Simulation summary

Task: estimate the PBEsol result for 33 nm of Si with 4×10²⁰ cm⁻³ P on 1×10¹⁸ cm⁻³ B, after 0.004 s at 1250 °C.
Answer: sheet resistance 145 Ω/sq and active dopant at the surface 34.8 10¹⁹ cm⁻³

Q: What does DFT (r2SCAN) give for O3-NaScO2 (R-3m)?
A: The energy of formation is -3.13 eV per atom.

Task: estimate the PBE perturbation theory for the electronic part and Born charges, with r²SCAN-D4 force constants result for chabazite-type SiO₂ with 4 bridging CF₂ groups.
Answer: static permittivity 3.17

Q: What does DFT (r2SCAN) give for rhombohedral lanthanum lutetium oxide (LaLuO₃) (R3c, No. 161)?
A: The bulk modulus is 131 GPa.

As measured, Zn2GeO4 (R-3) has a band gap of 4.68 eV.
Q: What does GW (G₀W₀@r²SCAN) give for tetragonal zinc orthogermanate (Zn₂GeO₄) (I4̄2d, No. 122) (start: r²SCAN)?
A: The computed band gap is 4.46 eV.

Q: What does DFT (r2SCAN) give for tetragonal ReRh₂Pt (P4mm, No. 99) (remark: the magnetic order is undecided)?
A: The largest atomic moment is 0.43 μB, the magnetisation is 0.11 T, the size of the spin polarisation at Fermi level is 15 % and the lead of parallel spins over the best other order is 1 meV per magnetic atom.

Q: What does r²SCAN+rVV10 give for the (110) surface of orthorhombic platinum digermanide (PtGe₂) (Pnnm, No. 58)?
A: The work function is 4.49 eV.

Task: estimate the DFT (r2SCAN) result for CsAu4Sn2 (Fmm2).
Answer: energy of formation -0.17 eV per atom